Computed values

Crystal	Space group	Functional	Result
monoclinic Sc$_{2}$Hf$_{2}$C$_{3}$	C2/m	r²SCAN	unscreened intraband plasma energy 2.46 eV; smallest principal value of unscreened ħω_p 1.91 eV; first (lowest) plasmon energy 19.24 eV; solar energy absorption of an opaque layer 57 %; luminous transmittance T$_{lum}$ for a 10 nm thin film 38 %; spectral width of the indefinite-permittivity range 0.00 eV
tetragonal FePd$_{4}$Au$_{3}$	P4/mmm	r²SCAN	unscreened intraband plasma energy 5.16 eV; smallest principal value of unscreened ħω_p 4.89 eV; Q$_{LSP}$ (−ε′/ε″) at 633 nm 0.56; solar energy absorption of an opaque layer 32 %; luminous transmittance T$_{lum}$ for a 10 nm thin film 22 %; spectral width of the indefinite-permittivity range 0.00 eV
hexagonal Zr$_{6}$Sb$_{2}$P	P$\bar{6}$2m	r²SCAN	unscreened intraband plasma energy 2.31 eV; smallest principal value of unscreened ħω_p 2.22 eV; first (lowest) plasmon energy 17.63 eV; Q$_{LSP}$ (−ε′/ε″) at 633 nm 0.16; solar energy absorption of an opaque layer 44 %; luminous transmittance T$_{lum}$ for a 10 nm thin film 25 %
orthorhombic ordered LaGa$_{0.5}$Al$_{0.5}$	Amm2	r²SCAN	unscreened intraband plasma energy 2.48 eV; smallest principal value of unscreened ħω_p 2.10 eV; first (lowest) plasmon energy 12.04 eV; solar energy absorption of an opaque layer 46 %; luminous transmittance T$_{lum}$ for a 10 nm thin film 20 %; spectral width of the indefinite-permittivity range 0.00 eV
hexagonal Zr$_{3}$PtCu$_{2}$Al$_{3}$	P$\bar{6}$2m	r²SCAN	unscreened intraband plasma energy 2.53 eV; smallest principal value of unscreened ħω_p 1.97 eV; first (lowest) plasmon energy 16.27 eV; solar energy absorption of an opaque layer 45 %; luminous transmittance T$_{lum}$ for a 10 nm thin film 23 %; spectral width of the indefinite-permittivity range 0.00 eV
CaRuSb	P4/nmm	r²SCAN	unscreened intraband plasma energy 2.89 eV; smallest principal value of unscreened ħω_p 2.19 eV; first (lowest) plasmon energy 0.64 eV; transparency bandwidth above the plasmon resonance 0.00 eV; solar energy absorption of an opaque layer 55 %; luminous transmittance T$_{lum}$ for a 10 nm thin film 29 %
monoclinic Ba$_{2}$Mg$_{5}$Zn$_{4}$	C2/m	r²SCAN	unscreened intraband plasma energy 3.24 eV; smallest principal value of unscreened ħω_p 2.79 eV; first (lowest) plasmon energy 9.52 eV; Q$_{LSP}$ (−ε′/ε″) at 633 nm 0.77; solar energy absorption of an opaque layer 32 %; luminous transmittance T$_{lum}$ for a 10 nm thin film 31 %
monoclinic La$_{4}$IrSn	C2/c	r²SCAN	unscreened intraband plasma energy 2.03 eV; smallest principal value of unscreened ħω_p 1.36 eV; first (lowest) plasmon energy 12.17 eV; solar energy absorption of an opaque layer 45 %; luminous transmittance T$_{lum}$ for a 10 nm thin film 25 %; spectral width of the indefinite-permittivity range 0.00 eV
FeRh2	P-3m1	r²SCAN	unscreened intraband plasma energy 5.75 eV; smallest principal value of unscreened ħω_p 3.10 eV; first (lowest) plasmon energy 9.33 eV; Q$_{LSP}$ (−ε′/ε″) at 633 nm 0.56; solar energy absorption of an opaque layer 24 %; luminous transmittance T$_{lum}$ for a 10 nm thin film 13 %
tetragonal YVGe	P4/nmm	r²SCAN	unscreened intraband plasma energy 3.08 eV; smallest principal value of unscreened ħω_p 1.75 eV; first (lowest) plasmon energy 16.18 eV; solar energy absorption of an opaque layer 50 %; luminous transmittance T$_{lum}$ for a 10 nm thin film 24 %; spectral width of the indefinite-permittivity range 0.00 eV
HfNiAl4	Cmcm	r²SCAN	unscreened intraband plasma energy 3.37 eV; smallest principal value of unscreened ħω_p 3.25 eV; first (lowest) plasmon energy 16.94 eV; solar energy absorption of an opaque layer 39 %; luminous transmittance T$_{lum}$ for a 10 nm thin film 14 %; spectral width of the indefinite-permittivity range 0.00 eV
orthorhombic CaZn$_{5}$	Cmcm	r²SCAN	unscreened intraband plasma energy 4.73 eV; smallest principal value of unscreened ħω_p 4.35 eV; first (lowest) plasmon energy 11.33 eV; Q$_{LSP}$ (−ε′/ε″) at 633 nm 0.04; solar energy absorption of an opaque layer 35 %; luminous transmittance T$_{lum}$ for a 10 nm thin film 16 %
monoclinic Y$_{4}$SiAsSe$_{2}$	P2/m	r²SCAN	unscreened intraband plasma energy 3.77 eV; smallest principal value of unscreened ħω_p 3.64 eV; first (lowest) plasmon energy 1.05 eV; transparency bandwidth above the plasmon resonance 0.00 eV; solar energy absorption of an opaque layer 63 %; luminous transmittance T$_{lum}$ for a 10 nm thin film 47 %
tetragonal Ba$_{2}$Mg$_{3}$AlSn$_{4}$	P$\bar{4}$m2	r²SCAN	unscreened intraband plasma energy 4.12 eV; smallest principal value of unscreened ħω_p 0.45 eV; first (lowest) plasmon energy 11.24 eV; solar energy absorption of an opaque layer 46 %; luminous transmittance T$_{lum}$ for a 10 nm thin film 20 %; spectral width of the indefinite-permittivity range 0.68 eV
MgHfRh2Ga2	P-3m1	r²SCAN	unscreened intraband plasma energy 5.86 eV; smallest principal value of unscreened ħω_p 4.80 eV; first (lowest) plasmon energy 16.34 eV; Q$_{LSP}$ (−ε′/ε″) at 633 nm 0.23; solar energy absorption of an opaque layer 36 %; luminous transmittance T$_{lum}$ for a 10 nm thin film 28 %
Zr$_{2}$AlC MAX phase	P6$_{3}$/mmc	r²SCAN	unscreened intraband plasma energy 3.91 eV; smallest principal value of unscreened ħω_p 2.01 eV; first (lowest) plasmon energy 16.78 eV; solar energy absorption of an opaque layer 50 %; luminous transmittance T$_{lum}$ for a 10 nm thin film 34 %; spectral width of the indefinite-permittivity range 0.00 eV